Computed values

At the strained cells' stresses (r²SCAN+rVV10) level, As2Te2Se (R-3m) (temperature: 600, bands: hse06, carriers: electrons, doping: 19) shows a longitudinal elastic modulus (AMSET input) of 67 GPa.